Li1 Mg1 S3 Tm1 (Imm2, No. 44) (temperature: 300, mass of: Li, mass: 23.0) was studied in Boltzmann equation in r2SCAN+rVV10, with Li's mass set to 23, where its Tr(κph)/3 at T = 300 K from the phonon Boltzmann equation at the r2SCAN level, with one atomic species assigned a different mass equals 2.99 W/mK, its r2SCAN Boltzmann-transport lattice thermal conductivity κl along the best-conducting direction at 300 K after mass substitution on one element equals 3.54 W/mK, its κ_lat along the lowest-conductivity axis (T = 300 K, BTE, r²SCAN, mass of one atomic species changed) equals 1.95 W/mK, its κL,max/κL,min at 300 K (r²SCAN, BTE, mass of one element modified) equals 1.82, its isotopically pure average lattice thermal conductivity at 300 K (r2SCAN, BTE, one element's mass changed) equals 3.01 W/mK and its r²SCAN BTE mode-averaged phonon linewidth normalized by frequency at 300 K with mass substitution on one element equals 5.03 %.

As1 Sc2 Te1 (R-3m, No. 166) was studied in the Boltzmann equation for a metal (on r2SCAN's electron-phonon coupling, with PBEsol's spin-orbit correction), where its r2SCAN electron mean free path at 300 K, including any spin-orbit correction equals 7.7 nm, its electron-phonon resistivity ρe-ph at T = 300 K equals 24.43 uOhm cm, its r2SCAN resistivity of a square wire of width 8 nm at 300 K, including any spin-orbit correction equals 36.8 uOhm cm, its electron Drude lifetime τD at T = 300 K from r2SCAN, with spin–orbit correction if any equals 14.3 fs, its ratio of worst-direction to best-direction resistivity in r2SCAN, after any SOC correction equals 2.39 and its lowest principal value of ρe-ph at 300 K from r2SCAN with any correction for spin-orbit interaction equals 19.70 uOhm cm.

Within r2SCAN+rVV10, a (10-10)-oriented surface of Cd1 In1 (P63/mmc, No. 194) is found to have a surface energy of 0.58 J m-2.

ordered Ga0.25Al0.75As (P3m1, No. 156) was studied in r2SCAN+rVV10, where its rigidity modulus equals 45 GPa and its elastic modulus (E) equals 112 GPa.